r2SCAN predicts that NASICON-type NTP has a D_calc of 2.93 g/cc, a decomposition energy ΔEd (compound minus competing phases) of -35 meV per atom and a cohesion energy of 5.82 eV atom⁻¹.
r2SCAN gives V2W3MoO17 (space group P-1) a D_calc of 5.31 g/cc, a decomposition energy ΔEd (compound minus competing phases) of 73 meV per atom and a cohesion energy of 6.04 eV atom⁻¹.
r2SCAN predicts that Be13C5N2 (space group No. 160) has a D_calc of 2.51 g/cc, a decomposition energy ΔEd (compound minus competing phases) of 53 meV per atom and a cohesion energy of 5.32 eV atom⁻¹.
r²SCAN+rVV10 gives Y7RbTe20 (space group No. 2) a D_calc of 6.19 g/cc, a decomposition energy ΔEd (compound minus competing phases) of 12 meV per atom and a cohesion energy of 4.06 eV atom⁻¹.
r2SCAN predicts that Al3Cr4TiO12 (space group R-3) has a D_calc of 4.70 g/cc, a decomposition energy ΔEd (compound minus competing phases) of 42 meV per atom and a cohesion energy of 5.99 eV atom⁻¹.
r2SCAN predicts that Ru2IrPt2Au2 (space group Pnma) has a D_calc of 18.35 g/cc, a decomposition energy ΔEd (compound minus competing phases) of 46 meV per atom, a cohesion energy of 5.40 eV atom⁻¹ and a density of states at the Fermi level of 0.63 per eV per atom.
r2SCAN gives HfSc15O24 (space group No. 148) a D_calc of 4.29 g/cc, a decomposition energy ΔEd (compound minus competing phases) of 22 meV per atom, a cohesion energy of 7.18 eV atom⁻¹ and a density of states at the Fermi level of 0.21 per eV per atom.
r2SCAN gives LiLa3Ta2O8F4 (space group C2/c) a D_calc of 6.61 g/cc, a decomposition energy ΔEd (compound minus competing phases) of 17 meV per atom and a cohesion energy of 6.77 eV atom⁻¹.
r²SCAN+rVV10 gives W2CdCa11O12F12 (space group No. 1) a D_calc of 4.36 g/cc, a decomposition energy ΔEd (compound minus competing phases) of 44 meV per atom and a cohesion energy of 5.81 eV atom⁻¹.
r2SCAN predicts that Ga2IrCo (space group No. 225) has a D_calc of 12.44 g/cc, a decomposition energy ΔEd (compound minus competing phases) of 33 meV per atom, a cohesion energy of 4.73 eV atom⁻¹ and a density of states at the Fermi level of 0.25 per eV per atom.
r²SCAN+rVV10 predicts that Be3Cd2Se4S (space group No. 1) has a D_calc of 4.90 g/cc, a decomposition energy ΔEd (compound minus competing phases) of 52 meV per atom and a cohesion energy of 3.68 eV atom⁻¹.
optB86b-vdW predicts that Sb16HF47 (space group No. 8) (no spin) has a D_calc of 4.61 g/cc.
r2SCAN gives MoScGe (space group No. 62) a D_calc of 6.77 g/cc, a decomposition energy ΔEd (compound minus competing phases) of -5 meV per atom, a cohesion energy of 5.12 eV atom⁻¹ and a density of states at the Fermi level of 0.45 per eV per atom.
r2SCAN gives GaRu4Sc4 (space group No. 107) a D_calc of 7.43 g/cc, a decomposition energy ΔEd (compound minus competing phases) of -17 meV per atom, a cohesion energy of 5.53 eV atom⁻¹ and a density of states at the Fermi level of 0.39 per eV per atom.
r²SCAN+rVV10 predicts that La9C56 (space group C2/m) has a D_calc of 4.32 g/cc, a decomposition energy ΔEd (compound minus competing phases) of 4 meV per atom, a cohesion energy of 7.39 eV atom⁻¹ and a density of states at the Fermi level of 0.21 per eV per atom.
r2SCAN gives SnPt4Sb3 (space group No. 194) a D_calc of 12.65 g/cc, a decomposition energy ΔEd (compound minus competing phases) of 10 meV per atom, a cohesion energy of 4.65 eV atom⁻¹ and a density of states at the Fermi level of 0.41 per eV per atom.
r2SCAN gives CuSrSi (space group No. 198) a D_calc of 4.49 g/cc, a decomposition energy ΔEd (compound minus competing phases) of 46 meV per atom, a cohesion energy of 3.82 eV atom⁻¹ and a density of states at the Fermi level of 0.36 per eV per atom.
r²SCAN+rVV10 gives BeZn3Te4 (space group No. 160) a D_calc of 5.56 g/cc, a decomposition energy ΔEd (compound minus competing phases) of 20 meV per atom and a cohesion energy of 2.86 eV atom⁻¹.
r2SCAN predicts that Al32SbN31 (space group No. 215) has a D_calc of 3.40 g/cc, a decomposition energy ΔEd (compound minus competing phases) of 127 meV per atom and a cohesion energy of 5.62 eV atom⁻¹.
r²SCAN+U predicts that HfMnMgO4 (space group No. 91) has a D_calc of 6.30 g/cc and a decomposition energy ΔEd (compound minus competing phases) of 13 meV per atom.
r2SCAN predicts that RhInO4 (space group No. 14) has a D_calc of 6.69 g/cc, a decomposition energy ΔEd (compound minus competing phases) of 132 meV per atom, a cohesion energy of 4.32 eV atom⁻¹ and a density of states at the Fermi level of 0.19 per eV per atom.
r2SCAN predicts that Tl2Sc11B20 (space group No. 187) has a D_calc of 4.98 g/cc, a decomposition energy ΔEd (compound minus competing phases) of 24 meV per atom, a cohesion energy of 6.04 eV atom⁻¹ and a density of states at the Fermi level of 0.35 per eV per atom.
r2SCAN gives AlBe16Zr2 (space group No. 160) a D_calc of 3.15 g/cc, a cohesion energy of 4.22 eV atom⁻¹ and a density of states at the Fermi level of 0.132 per eV per atom.
r2SCAN predicts that Zr2ScC2N (space group No. 71) has a D_calc of 5.83 g/cc, a decomposition energy ΔEd (compound minus competing phases) of 91 meV per atom, a cohesion energy of 7.21 eV atom⁻¹ and a density of states at the Fermi level of 0.11 per eV per atom.